First-principles data

Compound	Symmetry	Functional	Bulk modulus [GPa]
Ba2 Na3 Si2	Cmmm	DFT-r2SCAN	14
KCo2As2	I4/mmm	r2SCAN+rVV10	58
F10 O2 Sn3 Sr1	C2/m	DFT-r2SCAN	56
Cs2 Hf1 O3	Cmcm	DFT-r2SCAN	48